pristine TiN(100), reaction MoO2(acac)2 → C10H13MoO6* + H* (by C-H scission, on the surface's metal atoms; MoO2(acac)2 = bis(acetylacetonato)dioxomolybdenum) at a full inhibitor layer of butanethiol (bound by BuSH → C4H9S* + ½ H2; 5.6 per nm²), 1.78 nm² cell by rev-vdW-DF2//r2SCAN+rVV10 (remark: not checked against measurements; from a constrained structure, not a true saddle; its electronic state is in doubt; the reference layer relaxed to a lower form) -> activation barrier (from the adsorbed state) 4.37 eV
amorphous HfO2 surface with 6.7 F atoms per nm², reaction Hf(MeCp)2Me(OMe) → Hf(MeCp)2(OMe)* + Me* (Hf(MeCp)2Me(OMe) = methoxo(methyl)bis(methylcyclopentadienyl)hafnium), 1.19 nm² cell by rev-vdW-DF2//r2SCAN+rVV10 (remark: r2SCAN+rVV10 missed its lab check on barriers; a lower path may exist; crowded by its periodic images; one patch of a glass that a learned potential made; the slab has a lower form) -> activation barrier (from the adsorbed state) 0.96 eV, transition-state energy (relative to the separated reactants) -0.62 eV
Cl-covered α-cristobalite SiO2(101) (Cl coverage 4.9 nm⁻²), reaction Mo(PhEt)2 → Mo(PhEt)* + PhEt (Mo(PhEt)2 = bis(ethylbenzene)molybdenum), 1.63 nm² cell by HSE06-D3(BJ)//r2SCAN+rVV10 (remark: r2SCAN+rVV10 missed its lab check on barriers; a higher saddle may lie on the way; a lower path may exist) -> activation barrier (from the adsorbed state) 2.53 eV, transition-state energy (relative to the separated reactants) 1.79 eV
Cu(100) + ½ ML Cl (4-fold hollow, c(2×2)), reaction HfCl4 → HfCl4 (which only trades Cl with the surface, and is left with no bond to it), 1.01 nm² cell by rev-vdW-DF2//r2SCAN+rVV10 (remark: r2SCAN+rVV10 missed its lab check on barriers) -> activation barrier (from the adsorbed state) 1.10 eV, transition-state energy (relative to the separated reactants) 0.73 eV